DFT results

cubic magnesium sulfide (space group F-43m, no. 216) was studied in r²SCAN, where its E_above_hull equals 31 meV/atom, its cohesive energy E<sub>c</sub> equals 3.98 eV/atom and its volumetric mass density equals 2.06 g/cm3. Experiment gives MgS (Fm-3m) a cohesive energy of 4 eV per atom (from formation heats). Experiment gives MgS (cubic, Fm-3m) a density of 2.68 g/cm³ (298 K).
Within r2SCAN with HSE06 band edges, N on O's site in BaNiO2 (space group Cmcm) (in the growth that favours it most) is found to have a midgap formation energy of 1.89 eV.